{"compound": "N dangling bond (backed by two Si) near the interface of Si₃N₄ on the polar faces of Al₀.₂₅Ga₀.₇₅N", "system": "2.4 Å into the amorphous Si3N4 from interface 2, the N face, (000-1), of Al0.25Ga0.75N against Si3N4, total charge 0, reaction: N• + H2 → N-H + H", "method": "LC-ωPBE", "remark": "one path at one site in one model; not checked against measurements", "reaction energy from separated reactants to separated products [eV]": 0.16}
{"compound": "Si dangling-bond defect of the Si_2O≡Si type near the interface of Al₂O₃ on Si(001)", "system": "0.6 Å into the Si from interface 1, the upper (001) face of Si against Al2O3, total charge 0, reaction: Si• + HCl → Si-Cl + H", "method": "RPBE", "remark": "one path at one site in one model; not checked against measurements", "reaction energy from separated reactants to separated products [eV]": 1.68}